Calculated properties

When Hf4GaPbAs6 [I-42m] is calculated with PBEsol (remark: without LO-TO splitting), the highest Γ-point phonon frequency is 259 cm⁻¹.